Calculated properties

Q: What does r2SCAN+rVV10//rev-vdW-DF2 give for cyclo[C(C(C)(CH2))CHCHCCHCH]* + O* → cyclo[C(C(C)(CH))CHCHCCHCH]* + OH* on Ru(10-11) (remark: the same calculation in rev-vdW-DF2 missed its lab check)?
A: The activation energy relative to the separately adsorbed reactants is 1.76 eV.

Q: What does rev-vdW-DF2 give for the conversion of acac* and O* into CH3C(O)CHC(CH2)O* and OH* over Mo(111) (acac: acetylacetonate) (remark: this method missed its lab check)?
A: The activation energy relative to the separately adsorbed reactants is 0.78 eV.

Task: estimate the r2SCAN+rVV10//rev-vdW-DF2 result for *CCHCHC + *O → *CCHCC + *OH on Rh(211) (remark: the same calculation in rev-vdW-DF2 missed its lab check; the barrier may be too low, as DFT didn't follow the whole path; the slab's lower magnetic state isn't used).
Answer: activation energy relative to the separately adsorbed reactants 1.67 eV

Q: What does r2SCAN+rVV10//rev-vdW-DF2 give for cyclo[C(CH2)CHCHCHCH]* + O* → cyclo[C(CH)CHCHCHCH]* + OH* on Ir(111) (remark: the same calculation in rev-vdW-DF2 missed its lab check)?
A: The activation energy relative to the separately adsorbed reactants is 1.65 eV.